DFT results

When XeF$_3$ (P2$_1$/c) is calculated with HSE06+D3(BJ) (remark: doubtful: it includes the strain energy of another functional's geometry), the E$_{form}$ is -0.6 eV atom⁻¹.

When Ag$_4$In$_3$ (I4/mmm) is calculated with SOGGA11, the E$_{form}$ is 0.0 eV atom⁻¹.

When As$_4$Se$_2$S$_3$ (C2/c) is calculated with r²SCAN-L (remark: doubtful: it includes the strain energy of another functional's geometry), the E$_{form}$ is -0.1 eV atom⁻¹.

When Pt$_4$P$_2$O$_9$ (Pnma) is calculated with r²SCAN+rVV10 (remark: doubtful: it includes the strain energy of another functional's geometry), the E$_{form}$ is -1.1 eV atom⁻¹.

When AgCu$_2$SbSe$_4$ (I$\bar{4}$2m) is calculated with PBEsol+D3(BJ) (remark: doubtful: it includes the strain energy of another functional's geometry), the E$_{form}$ is 0.0 eV atom⁻¹.

When Au$_3$Ag$_2$Zn (Cmmm) is calculated with MACE-MPA-0 (machine-learned potential), the E$_{form}$ is -0.1 eV atom⁻¹.

When AgScTe$_2$ (I$\bar{4}$2d) is calculated with vdW-DF3-opt1, the E$_{form}$ is -0.6 eV atom⁻¹.

We ran r2SCAN meta-GGA on Zr2TiRh3 (Immm) and found that its E$_{form}$ is -0.9 eV atom⁻¹.